According to r2SCAN molecular dynamics, the recoil ejection of SiBr from the surface of initially bare Si(100), with buckled dimers (p(2×2)), then modified (added Br: 5.1 per nm²) (kick along the outward normal to the group SiBr as a whole, which has 3 Si-Si bonds to the surface and whose Si lies 2.10 Å below the highest atom, 1.18 nm² cell at 0 K, one trajectory after a recoil of 17.2 eV) has a sphere-integrated magnetic moment on the SiBr fragment after 9.43 fs of 0.00 μB, a sphere-integrated magnetic moment on the SiBr fragment after 19.32 fs of 0.00 μB, a sphere-integrated magnetic moment on the SiBr fragment after 29.53 fs of 0.00 μB, a sphere-integrated magnetic moment on the SiBr fragment after 40.14 fs of 0.26 μB, a sphere-integrated magnetic moment on the SiBr fragment after 53.14 fs of 0.18 μB and a sphere-integrated magnetic moment on the SiBr fragment after 64.96 fs of 0.20 μB.